First-principles data

DFT (PBEsol) run on phenacite-type trigermanium tetranitride, neutral point defect V(N) (site 1 of 2), 28-atom supercell, Ge-rich conditions finished: ΔEf = 2.60 eV
PBE+D3(BJ) run on ordered Bi2S1.5Te1.5 [P-1], neutral point defect S(Te) (3-fold site), pure-element reservoirs, 30-atom supercell finished: ΔEf = -0.26 eV
r²SCAN+rVV10 run on CdHgS2 [R3m], neutral F interstitial, 28-atom cell, from the pure elements (remark: doubtful) finished: ΔEf = -1.79 eV
DFT (PBE) run on tetragonal silicon(IV) sulfide [I-42d], neutral point defect V(S), 30-atom supercell, Si-rich conditions finished: ΔEf = 1.17 eV
rVV10 run on Ge1 S4 Sb2 [R3m], neutral point defect O(i), pure-element reservoirs, 28-atom supercell finished: ΔEf = -0.84 eV
DFT-LDA run on ScTiH4 [R-3m], neutral Sc-on-Ti antisite, 24-atom cell, from the pure elements (remark: doubtful: it includes the strain energy of another functional's geometry) finished: ΔEf = -0.61 eV
DFT (PBEsol) run on wurtzite MgTe [P63mc], neutral Te vacancy, 36-atom cell, Te-rich finished: ΔEf = 3.42 eV
SevenNet-l3i5+D3(BJ) (machine-learned potential) run on TiSn2SSe5 [P3m1], neutral Ti vacancy, 36-atom cell, from the pure elements finished: ΔEf = 5.30 eV
DFT (PBE) run on ordered Hf0.75Zr0.25O2 [Amm2], neutral point defect V(Hf) (site 2 of 2), pure-element reservoirs, 24-atom supercell finished: ΔEf = 16.81 eV
optB86b-vdW run on C4 Nb2 Ta1 Ti1 [P2/m], neutral point defect V(Ta), pure-element reservoirs, 32-atom supercell (remark: doubtful: it includes the strain energy of another functional's geometry) finished: ΔEf = 5.64 eV
MACE-MPA-0 (machine-learned potential) run on ordered Ge1.5Si1.5N4 [R-3m], neutral point defect V(N) (next to 2 Ge and 2 Si), pure-element reservoirs, 28-atom supercell finished: ΔEf = 2.97 eV
DFT-LDA run on MoAl5 [R-3c], neutral Al vacancy (next to 9 Al and 3 Mo), 48-atom cell, Al-rich (remark: doubtful: it includes the strain energy of another functional's geometry) finished: ΔEf = 1.39 eV
MACE-MPA-0 (machine-learned potential) run on B2 Co1 Fe1 [Pmn21], neutral point defect V(B) (site 2 of 2), pure-element reservoirs, 32-atom supercell finished: ΔEf = 1.12 eV
DFT (PBEsol) run on Li2 Mg1 Pb1 [P63/mmc], neutral point defect V(Mg), pure-element reservoirs, 24-atom supercell (remark: doubtful) finished: ΔEf = 0.96 eV
r2SCAN meta-GGA run on ordered HfGe0.5Si0.5O4 [C2], neutral point defect V(O) (next to 1 Ge), pure-element reservoirs, 24-atom supercell finished: ΔEf = 4.38 eV
AM05 run on Li2 N2 Sn1 [P-3m1], neutral point defect V(Li), pure-element reservoirs, 45-atom supercell finished: ΔEf = 2.25 eV